A silicon-on-bismuth substitution (Si(Bi)) in orthorhombic AuBiOS (space group Cmme, No. 67) (sublattice concentration 1/8) was studied in r²SCAN+SOC (remark: doubtful: it includes the strain energy of another functional's geometry), where its substitutional energy equals -1.2 eV.

Within GGA-PBEsol, the (100) face of tetragonal ytterbium nickel phosphide YbNi2P2 (space group I4/mmm, No. 139) (7.7 Å thin film) is found to have an electronic density of states near the Fermi level (within about 0.2 eV) of 1.151 states/eV per atom.

The (100) surface of La2Cr2CSi2 (space group I4/mmm) (9.9 Å film) was studied in GGA-PBEsol, where its electronic density of states near the Fermi level (within about 0.2 eV) equals 0.819 states/eV per atom, its spin polarisation of the electronic states near the Fermi level equals -6.35 % and its maximum site-projected spin moment equals 1.229 μ_B.

tetragonal SrRh2Sn2 intermetallic (space group P4/nmm, No. 129) was studied in DFT-LDA, where its electronic density of states near the Fermi level (within about 0.2 eV) equals 0.579 states/eV per atom.

MgPt5Ag2 (space group C2/m) was studied in r²SCAN, where its lattice parameter a equals 5.599 Å, its lattice parameter b equals 5.599 Å and its cell length c equals 8.477 Å.

Within HSE, the (001) surface of La5RuTe4 (space group I4/m) (6.4 Å film) is found to have an electronic density of states near the Fermi level (within about 0.2 eV) of 0.582 states/eV per atom.

Within HSE, a nickel-on-palladium substitution (Ni(Pd)) (site 2 of 2) in trigonal Ca2Pd intermetallic (space group P31m, No. 157) (sublattice concentration 1/9) is found to have a substitutional energy of 1.8 eV.

hexagonal scandium germanide ScGe3 (space group P63/mmc, No. 194) was studied in GGA-PBEsol, where its calculated bandgap energy equals 0.0 eV.

Neutral interstitial sulfur (S(i)) in monoclinic S2Se2VW (space group Pm, No. 6) (calculated in a cell of 24 atoms) was studied in r²SCAN+D3(BJ), where its electronic density of states near the Fermi level (within about 0.4 eV) equals 0.243 states/eV per atom, its spin polarisation of the electronic states near the Fermi level equals -27.93 %, its total spin moment ms of the cell equals 3.604 μ_B and its maximum site-projected spin moment equals 0.953 μ_B.

Within GGA-PBEsol, trigonal NbW4Mo intermetallic (space group P3m1, No. 156) is found to have an electronic density of states near the Fermi level (within about 0.4 eV) of 0.462 states/eV per atom.

Within DFT-LDA, the (010) face of orthorhombic cesium sodium fluoride CsNa2F3 (space group Immm, No. 71) (4.6 Å thin film) is found to have an electron affinity of 1.4 eV.

Within HSE, Ba2HgAsP (space group Cmc21) is found to have an E_form of -1.0 eV per atom.

Within SCAN+rVV10, the (001) face of monoclinic MoO6Si2 (space group C2/c, No. 15) (9.7 Å thin film) is found to have an ionization potential of 7.3 eV.

Within r²SCAN, the (110) face of tetragonal Mg4Sc3Ag intermetallic (space group P4/mmm, No. 123) (4.9 Å thin film) is found to have a γ_surf of 1.0 J m-2.

Within r²SCAN, Al substituting for Si (site 2 of 2) in LuSi2NbO8 (space group I-4) (1 in 8) is found to have a lattice parameter a of 4.737 Å, a cell length c of 10.53 Å, a mean dopant–neighbour distance over the 4 closest atoms of 1.774 Å and a change in average atomic volume of 0.552 %.

The (110) face of tetragonal Y5CuIn4 intermetallic (space group P4/mmm, No. 123) (9.9 Å thin film) was studied in PET-OMat-S (machine-learned potential), where its γ_surf equals 0.9 J m-2.

Within HSE, rhombohedral hafnium zirconium niobium nitride Hf2ZrNbN3 (space group R3m, No. 160) is found to have a calculated bandgap energy of 0.0 eV.

Within PET-OMAD-S (machine-learned potential), orthorhombic Al3Au2HfPtTi2 (space group Amm2, No. 38) is found to have a bulk modulus B of 142 GPa.

Within HSE, the (0001) face of hexagonal BaMg3 intermetallic (space group P63/mmc, No. 194) (5.4 Å thin film) (remark: doubtful) is found to have a calculated bandgap energy of 0.3 eV.

tetragonal AsLa2O2SbZn2 (space group P4mm, No. 99) was studied in r²SCAN, where its calculated widest gap in the density of states around EF equals 0.459 eV and its calculated energy gap between occupied and unoccupied states equals 0.459 eV.

Within B3LYP, an antimony-on-tellurium substitution (Sb(Te)) (site 3 of 4) in rhombohedral cadmium zinc telluride Cd5ZnTe6 (space group R3, No. 146) (sublattice concentration 1/12) (remark: doubtful) is found to have a total spin moment ms of the cell of 0.000 μ_B and a maximum site-projected spin moment of 0.000 μ_B.

A neutral C interstitial in Ru4Al3B2 (space group P4/mmm) (36-atom cell) was studied in r²SCAN+D3(BJ)-ATM, where its electronic density of states near the Fermi level (within about 0.4 eV) equals 0.258 states/eV per atom.

Within MACE-MPA-0 (machine-learned potential), the neutral platinum vacancy (V(Pt)) in triclinic MgPt2Pd8 intermetallic (space group P-1, No. 2) (33-atom supercell, elemental reference states) is found to have an E_f of 1.2 eV.

SrBiAsS6 (space group P312) was studied in r²SCAN, where its E_form equals -0.4 eV per atom.